Relaxed structures from a DFT study of a Ga vacancy near the interface of SiO2 on GaN(1-100)

They can include metastable forms and reference structures, such as a clean host or a free molecule. Learned potentials proposed many of the starting structures, and made any amorphous part.

A periodic cell (Ga159H8N160O140Si70, charge -1, net moment 2 μB), relaxed in HSE06:
537
Lattice="12.7344 10.3688 0 -12.7344 10.3688 0 -0.7418 0.9081 25.2844" pbc="T T T"
N -1.852 4.703 0.403
N -1.842 15.071 0.423
Ga -1.829 2.73 0.598
N 4.573 4.837 0.627
Ga 1.389 8.046 0.605
N -1.887 9.892 0.648
N -11.273 10.033 0.606
N 1.461 10.039 0.603
Ga -1.833 13.096 0.602
N 4.571 15.205 0.634
Ga 1.391 18.413 0.611
Ga 1.4 2.794 0.69
N -5.024 4.611 0.697
N 1.391 4.747 0.655
Ga -1.808 7.936 0.652
Ga -5 8.016 0.703
Ga 7.739 8.017 0.702
N 10.849 9.888 0.651
Ga 1.402 13.162 0.695
N -5.02 14.978 0.7
N 1.394 15.114 0.677
Ga -1.803 18.303 0.661
Ga -8.187 8.056 0.812
Ga 4.549 8.055 0.804
N -8.115 10.01 0.832
N 4.621 10.011 0.831
Ga -8.145 13.247 0.808
Ga 4.593 13.247 0.81
N -5.041 9.987 0.909
N 7.697 9.986 0.908
Ga -5.007 13.064 0.948
Ga 7.733 13.066 0.946
Ga -0.216 0.24 1.506
Ga -3.396 5.361 1.549
Ga -0.261 5.423 1.458
Ga -0.218 10.606 1.502
Ga -0.253 15.791 1.479
N -0.227 2.186 1.572
Ga 6.168 5.424 1.65
Ga 2.957 5.478 1.587
N -3.395 7.312 1.627
N -0.189 7.381 1.576
N -0.226 12.556 1.577
Ga -3.398 15.73 1.552
Ga 2.966 15.846 1.601
N -3.393 17.679 1.632
N -0.186 17.742 1.592
Ga -6.565 5.424 1.657
N -6.579 7.367 1.69
N 2.918 7.423 1.667
N 6.158 7.368 1.685
Ga -3.391 10.58 1.728
Ga 2.985 10.65 1.694
Ga 9.347 10.582 1.729
Ga -9.751 10.651 1.699
N -3.334 12.525 1.729
N 9.403 12.526 1.727
N -9.754 12.599 1.681
N 2.981 12.601 1.687
N 2.917 17.786 1.676
Ga -6.591 10.636 1.843
Ga 6.147 10.636 1.84
N -6.624 12.575 1.837
N 6.113 12.575 1.836
N -0.254 4.789 3.303
Ga -0.217 2.833 3.42
N -3.393 4.775 3.416
N 2.962 4.808 3.414
Ga -0.209 7.999 3.418
N -0.211 9.97 3.373
Ga -0.227 13.187 3.42
N -3.389 15.141 3.422
N -0.232 15.15 3.353
N 2.97 15.175 3.438
Ga -0.203 18.374 3.43
N -0.209 20.334 3.376
Ga -3.358 2.824 3.525
Ga 2.957 2.851 3.507
Ga -9.796 8.02 3.506
Ga -6.579 7.995 3.529
Ga -3.385 7.965 3.47
Ga 2.931 8.025 3.499
Ga 6.162 7.997 3.522
Ga 9.352 7.97 3.472
N -3.387 9.927 3.526
N 9.352 9.928 3.527
N -9.77 9.972 3.499
N 2.966 9.983 3.499
Ga -3.367 13.188 3.527
Ga 2.966 13.219 3.508
N -6.583 15.172 3.488
N 6.15 15.168 3.494
N -6.588 9.945 3.611
N 6.15 9.947 3.611
Ga -6.595 13.22 3.615
Ga 6.151 13.22 3.611
Ga 1.35 15.792 4.345
N -1.771 2.181 4.41
N 1.357 2.189 4.367
Ga -4.965 5.418 4.394
Ga -1.781 5.407 4.352
Ga 1.334 5.412 4.356
Ga 4.514 5.454 4.366
N -8.197 7.383 4.427
N -4.975 7.363 4.422
N -1.78 7.366 4.386
N 1.35 7.382 4.393
N 4.537 7.389 4.418
N 7.762 7.364 4.424
Ga -11.382 10.62 4.376
Ga -1.775 10.585 4.384
Ga 1.349 10.61 4.373
Ga 10.966 10.596 4.385
N -1.776 12.545 4.412
N -4.964 12.556 4.45
N 1.355 12.57 4.379
N 7.775 12.554 4.448
Ga -4.971 15.787 4.397
Ga -1.791 15.784 4.351
Ga 4.546 15.807 4.405
N -1.778 17.732 4.391
N 1.354 17.741 4.415
Ga -8.2 10.608 4.46
Ga -4.969 10.594 4.457
Ga 4.54 10.615 4.457
Ga 7.772 10.596 4.457
N -8.203 12.559 4.454
N 4.537 12.569 4.458
N 4.78 4.711 6.123
N 1.241 4.761 6.089
Ga -1.779 2.843 6.24
Ga 1.364 2.9 6.211
N -4.985 4.784 6.233
N -1.83 4.791 6.202
Ga -1.784 7.995 6.236
Ga 1.332 7.984 6.228
N -11.367 9.964 6.212
N -1.787 9.957 6.223
N 1.362 9.965 6.209
N 10.953 9.957 6.222
Ga -1.794 13.191 6.24
Ga 1.363 13.193 6.221
N -1.791 15.148 6.201
N -4.955 15.152 6.238
N 1.365 15.151 6.194
N 4.554 15.157 6.24
Ga -1.773 18.376 6.236
Ga -8.193 8.017 6.27
Ga -4.98 8.006 6.261
Ga 4.586 8.01 6.251
Ga 7.771 8.01 6.262
N -8.193 9.965 6.276
N -4.977 9.958 6.276
N 4.557 9.968 6.271
N 7.764 9.96 6.278
Ga -8.205 13.171 6.289
Ga -4.973 13.195 6.277
Ga 4.552 13.203 6.277
Ga 7.772 13.2 6.273
Ga 1.371 18.385 6.252
Ga -0.17 5.405 7.124
N -9.796 12.561 7.145
N 2.95 12.551 7.147
Ga -0.212 15.79 7.149
Ga 2.95 15.795 7.139
N -0.215 2.181 7.155
Ga -3.382 5.417 7.153
N -6.592 7.374 7.168
N -3.378 7.373 7.158
N -0.212 7.375 7.205
N 6.162 7.379 7.178
N 2.957 7.638 7.22
Ga -9.796 10.62 7.165
Ga -6.586 10.599 7.166
Ga -3.373 10.599 7.158
Ga -0.208 10.593 7.158
Ga 2.946 10.588 7.166
Ga 6.158 10.607 7.166
Ga 9.372 10.608 7.157
N -6.57 12.552 7.169
N -3.377 12.557 7.184
N -0.215 12.553 7.156
N 6.164 12.563 7.164
N 9.359 12.56 7.18
Ga -6.531 15.807 7.198
Ga -3.364 15.786 7.161
Ga 6.16 15.793 7.152
N -3.361 17.738 7.16
N -0.197 17.74 7.204
N 2.95 17.745 7.202
Ga -0.202 20.981 7.156
Ga -9.775 13.282 8.95
Ga -0.213 2.842 8.97
N -3.384 4.784 8.998
N -0.221 4.794 8.987
Ga -6.593 8.012 9.006
Ga -3.364 8.011 8.987
Ga 6.145 8.016 9.021
N -9.778 9.962 8.988
N -6.589 9.959 8.986
N -3.382 9.969 8.99
N -0.204 9.961 8.991
N 2.96 9.973 9.006
N 6.151 9.967 8.987
N 9.359 9.97 8.989
Ga -6.573 13.207 8.997
Ga -3.391 13.199 9.023
Ga -0.222 13.198 8.981
Ga 2.961 13.195 8.968
Ga 6.169 13.207 8.992
Ga 9.35 13.204 9.017
N -6.546 15.161 9.011
N -3.373 15.151 9.002
N -0.217 15.156 8.991
N 2.955 15.155 8.971
N 6.169 15.16 8.992
Ga -3.358 18.384 8.99
N -0.201 20.327 8.988
N 2.979 4.787 9.076
Ga -0.177 8.004 9.054
Ga 2.959 8.012 9.122
Ga -0.176 18.385 9.056
Ga 2.956 18.393 9.056
N -1.798 2.2 9.937
N 1.371 2.174 9.852
Ga -4.963 5.404 9.933
Ga -1.791 5.409 9.939
Ga 1.411 5.437 9.87
Ga 4.536 5.428 9.87
N -4.972 7.357 9.86
N -1.783 7.367 9.95
N 7.773 7.359 9.866
Ga -11.351 10.594 9.927
Ga -8.188 10.603 9.901
Ga -4.999 10.623 9.872
Ga -1.788 10.603 9.906
Ga 1.376 10.575 9.94
Ga 4.557 10.591 9.914
Ga 7.746 10.624 9.873
Ga 10.955 10.613 9.903
N -8.165 12.549 9.861
N 1.37 12.543 9.862
N -1.798 12.566 9.94
N 4.569 12.553 9.867
N 7.744 12.58 9.949
Ga -4.958 15.772 9.949
Ga 1.374 15.819 9.907
Ga 4.557 15.805 9.873
N -8.186 7.385 9.979
N 4.567 7.395 10
N -4.989 12.578 9.954
Ga -1.798 15.779 9.952
N -1.776 17.732 9.952
N 1.392 7.4 10.093
N 1.403 17.762 10.078
Ga 1.382 2.889 11.616
Ga -4.962 8.035 11.642
Ga 7.781 8.035 11.649
Ga -8.182 13.23 11.649
Ga 1.379 13.236 11.637
N 1.347 4.847 11.725
N 4.594 4.812 11.705
N -8.203 9.958 11.721
N -5.014 9.978 11.67
N -1.786 9.952 11.723
N 4.54 9.959 11.735
N 7.728 9.981 11.673
N 10.955 9.954 11.72
Ga 4.557 13.213 11.664
N 1.365 15.199 11.717
N 4.562 15.169 11.677
Ga -1.786 2.852 11.768
N -4.949 4.776 11.795
N -1.831 4.799 11.801
Ga -8.159 8.027 11.84
Ga -1.776 8.002 11.769
N -11.345 9.933 11.752
N 1.386 9.93 11.765
Ga -5.02 13.202 11.815
Ga -1.791 13.214 11.775
Ga 7.72 13.203 11.808
N -4.933 15.145 11.809
N -1.82 15.163 11.806
Ga -1.771 18.377 11.771
Ga 4.588 8.019 11.857
Ga 1.407 8.004 12.014
Ga 1.414 18.386 12.007
N -9.783 12.606 12.51
N 2.953 12.594 12.516
N -0.158 2.151 12.607
Ga 2.987 5.404 12.635
N -6.485 7.332 12.606
N 6.266 7.336 12.621
N -3.415 7.423 12.646
Ga -3.41 10.58 12.585
Ga 9.335 10.585 12.586
N -3.393 12.513 12.638
N -0.162 12.514 12.614
N 9.343 12.517 12.634
Ga 6.148 15.745 12.646
Ga -0.213 5.368 12.747
Ga -6.604 10.549 12.657
Ga -0.202 10.542 12.691
Ga 6.142 10.545 12.666
Ga -9.773 10.627 12.706
Ga 2.964 10.61 12.716
N -6.641 12.509 12.722
N 6.097 12.51 12.722
Ga -6.575 15.743 12.67
Ga -0.207 15.737 12.747
Ga 2.987 15.777 12.652
N -3.404 17.792 12.652
Ga -0.194 20.922 12.683
Ga -3.39 5.441 12.803
Ga -3.382 15.81 12.815
N -0.248 7.327 12.911
N -0.237 17.692 12.904
N 3.109 7.371 13.104
N 3.104 17.734 13.103
H -3.363 12.781 13.621
H 9.372 12.789 13.616
Si -9.839 13.242 14.149
Si 0.041 2.767 14.234
O 2.888 4.456 14.151
Si -6.361 7.968 14.247
Si -3.519 8.182 14.248
O -6.641 9.536 14.178
O 6.108 9.541 14.193
O -3.572 9.775 14.183
O 9.171 9.778 14.183
H -9.847 10.287 14.188
H 2.885 10.29 14.201
Si 0.044 13.131 14.24
Si 2.898 13.226 14.157
O -0.175 14.71 14.249
O -6.709 14.768 14.201
O 2.888 14.81 14.152
O 5.984 14.778 14.177
O -0.206 4.341 14.254
Si 6.384 7.971 14.26
O -0.237 9.619 14.27
Si -6.976 13.203 14.326
Si 5.758 13.209 14.323
Si -3.508 18.555 14.254
O -0.22 19.985 14.257
Si -0.592 8.081 14.51
Si -0.579 18.45 14.505
O -3.297 5.05 14.588
O -3.253 15.418 14.597
O 1.511 2.312 14.775
O -8.464 12.73 14.81
O 1.512 12.667 14.779
O 4.277 12.72 14.815
O -7.52 7.081 14.942
O 5.219 7.086 14.948
Si 3.64 7.483 14.874
O -4.907 7.608 14.886
O 7.841 7.611 14.897
O -2.134 7.758 14.938
Si 3.638 17.848 14.878
O -2.121 18.133 14.939
O -1.072 1.928 15.053
O -1.08 12.31 15.057
O -6.084 12.505 15.447
O 6.672 12.538 15.439
O -9.047 8.911 15.68
O 3.693 8.916 15.678
O 2.853 6.457 15.837
O 0.155 7.397 15.76
O 2.858 16.815 15.84
O 0.169 17.76 15.751
Si -3.386 4.726 16.156
Si -3.371 15.088 16.163
O -4.846 4.161 16.527
O -4.825 14.493 16.492
Si -1.373 2.311 16.585
O -2.37 3.546 16.577
Si -1.359 12.68 16.598
O -2.334 13.933 16.612
Si -5.467 13.07 16.818
Si 7.256 13.097 16.83
O -4.486 11.853 17.144
O 8.228 11.877 17.17
O 0.013 2.746 17.273
O -3.117 5.883 17.251
Si -8.839 9.16 17.283
Si 3.9 9.163 17.28
O 0.043 13.089 17.269
O -3.15 16.248 17.265
Si 0.096 7.595 17.376
O -1.955 11.42 17.407
O 10.765 11.419 17.394
Si 0.097 17.953 17.368
Si 2.786 6.422 17.463
Si 2.787 16.784 17.468
O 0.399 9.17 17.589
O -9.943 10.29 17.645
O 2.797 10.293 17.647
O 0.397 19.527 17.587
O 1.247 6.596 17.926
O 1.246 16.955 17.924
O -9.107 7.707 17.962
O 3.633 7.71 17.959
O -7.455 9.629 18.006
O 5.285 9.631 18.003
O 3.415 5.103 18.144
O -6.421 13.339 18.076
O 6.271 13.352 18.066
O -1.249 7.294 18.195
Si -3.368 11.46 18.193
Si 9.362 11.471 18.198
O 3.415 15.467 18.155
O -1.253 17.647 18.176
Si -11.296 9.988 18.48
Si 1.447 9.99 18.485
Si -2.616 6.551 18.625
Si -2.621 16.92 18.627
Si 0.434 2.512 18.81
O -3.692 10.038 18.802
O 9.037 10.05 18.807
Si 0.438 12.875 18.817
O -11.927 11.338 19.049
O 1.66 3.455 19.111
O -3.791 7.529 19.138
O 0.829 11.339 19.073
O 1.642 13.843 19.132
O -3.786 17.908 19.141
Si 3.107 4.043 19.336
O -3.317 12.616 19.325
O 9.436 12.625 19.329
Si 3.099 14.409 19.348
O -8.566 13.211 19.395
O 4.145 13.193 19.403
Si -6.986 12.945 19.524
Si 5.73 12.947 19.521
Si -7.106 9.86 19.599
Si 5.631 9.866 19.595
O 1.851 9.007 19.675
O 1.843 19.388 19.681
O -0.763 2.944 19.781
Si -4.176 8.918 19.838
Si 8.559 8.926 19.842
O -6.697 11.4 19.835
O 6.043 11.406 19.827
O -0.781 13.306 19.76
O -2.306 5.615 19.933
O -2.302 15.994 19.941
O -5.79 9.002 20.04
O 6.944 9.007 20.043
Si -2.125 2.406 20.435
Si -2.138 12.772 20.426
O -8.42 9.578 20.525
O 4.317 9.588 20.521
O -6.327 13.791 20.744
O 6.386 13.799 20.737
O 3.113 4.712 20.795
Si -9.815 8.792 20.84
Si 2.926 8.796 20.84
O 3.12 15.072 20.809
O 3.34 7.262 20.934
O 3.324 17.622 20.921
O -1.846 11.292 20.962
O 10.897 11.293 20.97
O -4.572 5.331 21.155
O 5.48 5.815 21.225
O -3.311 9.113 21.21
O 9.424 9.118 21.213
O -4.567 15.708 21.16
O 5.477 16.197 21.229
Si -2.971 5.091 21.323
Si -2.967 15.462 21.328
O -2.636 3.513 21.485
Si 3.884 5.899 21.53
O -2.639 13.881 21.478
Si -6.037 15.16 21.547
Si 6.689 15.163 21.544
Si 3.881 16.271 21.534
O -0.676 9.005 21.777
Si -2.024 9.923 21.796
O -0.677 19.366 21.782
Si -2.02 20.292 21.8
O -10.675 9.163 22.145
O 2.061 9.178 22.138
O -2.393 5.777 22.704
O -2.387 16.136 22.716
Si 0.583 9.308 22.789
Si 0.583 19.667 22.796
O 3.488 5.793 23.106
O -12.419 10.881 23.123
O 0.314 10.891 23.119
O 3.48 16.171 23.109
O -6.024 15.049 23.168
O 6.7 15.049 23.166
O -2.214 10.434 23.309
O 10.522 10.426 23.315
O -4.527 11.045 23.834
O 8.209 11.043 23.834
O -4.473 6.607 23.938
O -7.309 11.074 23.896
O 5.426 11.076 23.896
O -10.107 11.263 23.855
O 2.628 11.268 23.854
O -4.462 16.973 23.952
Si -2.869 6.468 24.102
O -7.109 6.815 24.132
O 5.633 6.813 24.13
O 0.555 8.446 24.148
Si -2.858 16.833 24.113
O 0.553 18.806 24.155
Si -5.838 5.853 24.254
Si -2.996 11.407 24.294
Si 9.741 11.402 24.297
Si -11.639 11.659 24.272
Si 1.095 11.665 24.27
Si -5.831 16.221 24.257
O -2.652 2.595 24.371
O 0.787 2.851 24.371
Si 4.042 6.619 24.37
O -2.309 7.927 24.369
O -2.651 12.969 24.372
O 0.788 13.227 24.373
Si 4.037 16.991 24.375
O -2.296 18.29 24.381
O -9.256 8.1 24.529
O 3.486 8.098 24.52
H -5.706 8.732 24.473
H 7.04 8.729 24.472
Si -8.706 11.671 24.511
Si 4.03 11.673 24.51
Si -5.878 11.539 24.554
Si 6.859 11.539 24.553
O -8.658 13.263 24.552
O 4.075 13.265 24.552
O -5.786 13.11 24.669
O 6.947 13.11 24.667
H 0.685 5.983 24.973
H 0.683 16.358 24.997
